amorphous oxide with a metal composition of In:Ga:Zn = 2:3:1, O atom (bonded to 1 In, 2 Ga and 1 Zn; 3.81 Å from the defect) at interstitial H (charge -1; as a hydroxyl; nearest metals Ga at 2.5 Å, In at 2.7 Å, In at 2.8 Å, In at 3.0 Å and Ga at 3.0 Å)
functional: HSE06 on r2SCAN geometries
remark: such values missed their lab check; a learned potential made the glass; it may ionize in a larger cell; metals trap two of the electrons, and in HSE06 such forms are almost never as stable as charge +1
NQCC C_Q for ¹⁷O: -1.84 MHz

N-covered W(110) at a coverage of 4.7 N atoms/nm², starting from the clean surface, reaction NH3(g) → N(surface) + 3/2 H2(g), 0.85 nm^2 surface supercell
functional: r2SCAN+rVV10
remark: this method missed its lab check
average reaction energy from zero to this coverage: -1.18 eV